First-principles data

- Bi2 Ga1 In8 (Immm, orthorhombic), (010) surface, 8.0 Å slab: HSE06 (remark: doubtful: it includes the strain energy of another functional's geometry) surface energy per unit area 0.3 J m-2
- La3Ni7Cu2 (C2/m), (100) surface, 8.2 Å film: PBEsol surface energy per unit area 1.5 J m-2
- Ce1 Cu2 Li1 P2 (P-3m1, trigonal), (11-20) surface, 7.9 Å slab: PBEsol surface energy per unit area 1.3 J m-2
- La1 Si1 Zn1 (I-4m2, tetragonal), (100) surface, 4.2 Å slab: r2SCAN surface energy per unit area 1.2 J m-2
- Au1 Ga1 Zn2 (P4/mmm, tetragonal), (110) surface, 7.4 Å slab: HSE12 (remark: doubtful: it includes the strain energy of another functional's geometry) surface energy per unit area 0.4 J m-2
- F3 Ge1 K1 (P2_1/m, monoclinic), (100) surface, 13.5 Å slab: r2SCAN surface energy per unit area 0.2 J m-2
- Cd1 S2 Se2 Zn3 (Cm, monoclinic), (010) surface, 9.9 Å slab: r2SCAN surface energy per unit area 0.4 J m-2
- Ga2 In1 P1 Sb2 (Cm, monoclinic), (010) surface, 8.5 Å slab: PET-OMAD-S (machine-learned potential) surface energy per unit area 0.5 J m-2
- Ni1 Ru4 V3 (I4/mmm, tetragonal), (100) surface, 10.5 Å slab: SevenNet-l3i5 (machine-learned potential) surface energy per unit area 2.0 J m-2
- InTaO4 (indium tantalate) (Cmmm, orthorhombic), (100) surface, 6.8 Å slab: PBEsol surface energy per unit area 1.7 J m-2
- Au1 Ga1 Mg2 Sr1 (I4mm, tetragonal), (100) surface, 8.9 Å slab: LDA (remark: doubtful: it includes the strain energy of another functional's geometry) surface energy per unit area 0.9 J m-2
- Ge2 Ru2 Sr1 (Fddd, orthorhombic), (001) surface, 9.7 Å slab: PET-MAD-S 1.6 (machine-learned potential) surface energy per unit area 2.1 J m-2
- BaCa2P2 (P-3m1), (10-11) surface, 7.2 Å film: PET-OMAD-S (machine-learned potential) surface energy per unit area 0.4 J m-2
- Ga1 Pt3 Sc4 (R-3m, rhombohedral), (11-20) surface, 4.6 Å slab: PET-OMat-S (machine-learned potential) surface energy per unit area 1.1 J m-2
- As4 Ca1 Co4 La1 (P4/mmm, tetragonal), (101) surface, 3.7 Å slab: HSE06 (remark: doubtful: it includes the strain energy of another functional's geometry) surface energy per unit area 0.8 J m-2
- Al1 Ge2 Pd7 (I4/mmm, tetragonal), (100) surface, 8.0 Å slab: PBEsol surface energy per unit area 1.5 J m-2